Calculated properties

Q: What does r2SCAN give for neutral V_{C} (site 2 of 3) in Si₆C₅Ge in P4̄m2 (48 atoms per supercell, pure elements as reference) (remark: doubtful: it includes the strain energy of another functional's geometry)?
A: The formation energy is 0.4 eV.

Q: What does r2SCAN+rVV10 give for neutral V_{Ni} (next to 4 Fe, 4 Mn and 4 Ni) in Ni₄Fe₃Mn in P2/m (32 atoms per supercell, pure elements as reference)?
A: The formation energy is 1.9 eV.

Q: What does LDA give for neutral Hᵢ in Pt₃CaB in P6̄m2 (30 atoms per supercell, pure elements as reference) (remark: doubtful: it includes the strain energy of another functional's geometry)?
A: The formation energy is 0.1 eV.

Task: estimate the r2SCAN+SOC result for neutral V_{Pd} in BiPdMg₂ in P4/mmm (32 atoms per supercell, pure elements as reference) (remark: doubtful: it includes the strain energy of another functional's geometry).
Answer: formation energy 1.5 eV

Q: What does r2SCAN give for a neutral Kr interstitial in BaAgBi in P-6m2 (24-atom cell, from the pure elements)?
A: The formation energy is 2.4 eV.

Task: estimate the PBEsol result for a neutral Sb vacancy (site 4 of 4) in InGa4AlSb6 in Cm (36-atom cell, from the pure elements) (remark: doubtful).
Answer: formation energy 2.3 eV

Q: What does r2SCAN give for neutral V_{Si} in ordered Sr₀.₅Ca₀.₅ZnSi in P3̄m1 (24 atoms per supercell, pure elements as reference)?
A: The formation energy is 2.2 eV.

Q: What does PET-OMAD-S (machine-learned potential) give for neutral V_{Nb} (6-fold site) in CoNb in P6₃/mmc (supercell of 36 atoms, under niobium-rich conditions)?
A: The formation energy is 2.2 eV.

Q: What does TPSS give for neutral Scᵢ in AlGaScN₃ in Cmc2₁ (24 atoms per supercell, pure elements as reference) (remark: doubtful: it includes the strain energy of another functional's geometry)?
A: The formation energy is 4.5 eV.

Task: estimate the r2SCAN result for a neutral H interstitial in Au5Al in P-62m (36-atom cell, Au-rich) (remark: doubtful: it includes the strain energy of another functional's geometry).
Answer: formation energy 1.1 eV

Q: What does HSE06 give for neutral V_{O} (2-fold site) in alpha-FeSO₄ in Cmcm (36 atoms per supercell, pure elements as reference) (remark: doubtful: it includes the strain energy of another functional's geometry)?
A: The formation energy is 2.7 eV.

Q: What does r2SCAN give for neutral V_{Os} in Os₂USi₂ in C2/m (30 atoms per supercell, pure elements as reference) (remark: doubtful: it includes the strain energy of another functional's geometry)?
A: The formation energy is 2.2 eV.

Task: estimate the HSE06 result for neutral V_{N} in Ti₃CrC₃N in Cm (32 atoms per supercell, pure elements as reference) (remark: doubtful: it includes the strain energy of another functional's geometry).
Answer: formation energy 3.2 eV

Q: What does r2SCAN give for neutral V_{Au} (site 2 of 3) in In₂Au₅Pd in Pbam (32 atoms per supercell, pure elements as reference)?
A: The formation energy is 0.2 eV.

Task: estimate the r2SCAN+SOC result for neutral As_{Ir} in IrLaAs₂ in R3̄m (32 atoms per supercell, pure elements as reference) (remark: doubtful: it includes the strain energy of another functional's geometry).
Answer: formation energy 2.8 eV

Q: What does rev-vdW-DF2 give for neutral V_{Sb} in NbZrSb in Pnma (24 atoms per supercell, pure elements as reference) (remark: doubtful: it includes the strain energy of another functional's geometry)?
A: The formation energy is 3.5 eV.

Q: What does PBEsol give for neutral V_{Zr} in ZrBa₂GeO₆ in Fm3̄m (40 atoms per supercell, pure elements as reference)?
A: The formation energy is 14.9 eV.

Task: estimate the PBEsol result for neutral V_{Ru} in RuLa₂Si in R3m (28 atoms per supercell, pure elements as reference).
Answer: formation energy 1.7 eV

Q: What does optB88-vdW give for neutral Cᵢ in NiMoSrP₂ in I4̄m2 (25 atoms per supercell, pure elements as reference) (remark: doubtful: it includes the strain energy of another functional's geometry)?
A: The formation energy is 1.0 eV.

Q: What does r2SCAN give for neutral V_{O} (site 6 of 6) in Zn₅CdO₆ in Cm (24 atoms per supercell, pure elements as reference)?
A: The formation energy is 4.3 eV.

Task: estimate the PBEsol result for neutral Zn_{Sn} in SnZnSc in Pnma (24 atoms per supercell, pure elements as reference).
Answer: formation energy 0.3 eV

Task: estimate the PET-OMat-S (machine-learned potential) result for neutral V_{Si} in NiSi₂ in I4/mmm (-0.75% biaxial (001) strain, 24-atom supercell, Ni-rich conditions).
Answer: formation energy 0.3 eV

Task: estimate the PET-OMAD-S (machine-learned potential) result for a neutral Ga vacancy (site 1 of 5) in InGa5AlP7 in Imm2 (28-atom cell, from the pure elements).
Answer: formation energy 4.3 eV

Task: estimate the HSE06 result for neutral V_{Sc} (13-fold site) in ZnSc₃N in Imma (30 atoms per supercell, pure elements as reference) (remark: doubtful: it includes the strain energy of another functional's geometry).
Answer: formation energy 3.1 eV